DFT results

Q: What does r2SCAN with HSE06 band edges give for the Li_{Ca} defect in rhombohedral Ca3 O6 W1 (R-3)?
A: The (0/-1) level relative to the valence band maximum is 1.59 eV and the (0/-1) level's depth below the conduction band minimum is 3.28 eV.

Task: estimate the r2SCAN+rVV10 result for the Vac_{Te}[0] defect in tetragonal Sm1 Te6 Tl9 (I4/m) (site 8h at 0.17 0.65 0, Te-rich).
Answer: change in total magnetic moment excluding 4f moments 0.0 μ_B